bare (110)-oriented tantalum surface, surface Ta atom (bonded to H and 10 Ta, and to C of the adsorbate; 0.1 Å above the adsorbate-free surface's top heavy atom; one of 2 alike) beside reacted ZnEt2 (split into C2H5Zn (on Ta) and C2H5 (on Ta)), coverage 0.81 per nm² | r2SCAN on r2SCAN+rVV10 geometries (remark: other products may be lower) | Bader effective charge of tantalum in the ground state 0.10 e | Bader charge on core-ionised Ta, counting the hole's positive charge -0.60 e
the gas-phase protolysis ReCl5 + CH3CH(CH3)OH → Re(CH3CH(CH3)O)Cl4 + HCl | PW6B95-D3(BJ)//ωB97X-D3(BJ) (remark: the same calculation in ωB97M-V missed its lab check on activation energies; strong spin-orbit coupling is left out) | enthalpy of activation at 298 K (triplet pathway, from separated reactants) -3.4 kJ/mol
SiO2 (amorphous, surface OH: 4.1 nm⁻²), band of the Hf-N stretch of N bonded to two C and Hf (mixed with the skeletal bend at N bonded to two C and Hf; N-C stretch of CH2 bonded to C and N; the lower in wavenumber of 2 such; 2 modes per cell) at the reacting site before the step O-H* + O-Hf(NEtMe)3* → (O)2Hf(NEtMe)2* + HNEtMe (earlier: Hf(NEtMe)4 binds at O-H and loses NEtMe as HNEtMe), 1.5 nm² cell | rev-vdW-DF2 (remark: one small patch, and a learned potential made the glass) | bond length averaged over the stretching bonds 2.054 angstrom
amorphous phase of In-Ga-Zn-O with 1:4:1 cation stoichiometry, Ga atom (bonded to 4 O at 1.82 to 1.89 Å), defect-free, quenched sample 5 | LAK on r2SCAN geometries (remark: such values missed their lab check; a learned potential made the glass) | quadrupole interaction constant C_Q of the ⁷¹Ga nucleus -15.0 MHz